Simulation summary

We ran HSE06 on a Hf(Co) center in L10 CoPt (1 out of 16) (remark: doubtful: it includes the strain energy of another functional's geometry) and found that its substitution energy is -3.1 eV.

When V substituting for Ti in TiS (P63/mmc) (1 in 18) is calculated with PET-OMAD-S (machine-learned potential), the substitution energy is 1.2 eV.